Calculated properties

Crystal, Symmetry, System, Functional, Remark, Result
Sr6SeS5, No. 12, selenium self-interstitial, r2SCAN+rVV10 with HSE06 band edges, further charges may be stable, transition level above valence band (+2/0) 0.41 eV; transition level below conduction band (+2/0) 2.94 eV
Cd4BeSe5, I-4, In on Cd's site, DD-RSH-CAM, -, transition level above valence band (+1/0) 2.42 eV; transition level below conduction band (+1/0) 0.02 eV